DFT results

At the DFT-r2SCAN level, Cl substituting for O (4-fold site) in La4Zr3O12 (space group R-3) (1 in 24) shows a mean distance between the dopant and the closest atom of 2.716 Å and a volume change per atom of 4.543 %.